Computed values

When CoIn₂Sn (P6₃/mmc) is calculated with MACE-MPA-0 (machine-learned potential), the formation energy is 0.16 eV per atom.
When Sr2ZnO3 (Immm) is calculated with DFT-PBEsol (remark: doubtful), the mean electronic relative permittivity is 4.529 and the long-wavelength refractive index (mean over directions) is 2.128.
We ran DFT-HSE06 on MgZnZr (P4/nmm) and found that its density of states within about 0.2 eV of the Fermi level is 0.494 states/eV per atom.
When GaMgNi₂ (P4/mmm) is calculated with SCAN, the volume is 12.3 Å³ per atom.
We ran r²SCAN+D3(BJ) on MoRu₇ (P6̄m2) and found that its density of states within about 0.2 eV of the Fermi level is 0.833 states/eV per atom.
When AlPS4 (I-4) (-3% biaxial strain in the (001) plane, other dimensions held) is calculated with DFT-r2SCAN, the mean distance to the nearest neighbour is 2.077 Å, the shortest distance from P to its first shell of neighbours is 2.041 Å and the longest distance from P to its first shell of neighbours is 2.041 Å.
When Mg₄S₄SeTeZn₂ (Cm) is calculated with DFT-r2SCAN, the mean electron effective mass is 0.23 electron masses.
When Al₂Ga₃InP₆ (Cm) is calculated with DFT-r2SCAN (remark: doubtful), the mean electron effective mass is 0.38 electron masses.
We ran DFT-HSE06 on spinel CdIn2O4 (Fd-3m) (-0.5% uniaxial strain along [001]) (remark: without LO-TO splitting) and found that its highest zone-center phonon frequency is 612 cm⁻¹.
We ran HISS on CsF₆GeLi (P312) (+1.5% (0001) biaxial strain) (remark: without LO-TO splitting) and found that its highest zone-center phonon frequency is 636 cm⁻¹.
When NTa (P6̄2m) (8 GPa) is calculated with PET-MAD-S 1.6 (machine-learned potential) (remark: without LO-TO splitting), the highest zone-center phonon frequency is 744 cm⁻¹.
We ran rev-vdW-DF2 on AuIn₂ (Fm3̄m) and found that its density of states within about 0.4 eV of the Fermi level is 0.346 states/eV per atom.
We ran optB88-vdW on CuMn₃N (P4̄m2) (in the Mn₃GaN lattice) and found that its density of states within about 0.4 eV of the Fermi level is 0.911 states/eV per atom and its largest spin moment on one atom is 2.304 μB. Experiment gives unstrained CuMn3N (tetragonal, P4/mmm) an ordered moment of 2.85 μB (for Mn, Mn I and II sites, approximate).
We ran DFT-HSE06 on AsK₂Mg₂P (P4mm) (remark: doubtful) and found that its hole mass (harmonic mean over directions) is 0.686 m_e.
We ran DFT-r2SCAN on Al₅As₂P₃ (R3m) (-1.5% (0001) biaxial strain) and found that its static dielectric constant is 9.7.
We ran DFT-PBEsol on ceria (CeO2) (Fm-3m) (+2% biaxial strain in the (001) plane) and found that its lowest optical phonon at the zone centre (negative if imaginary) is 255.3 cm⁻¹.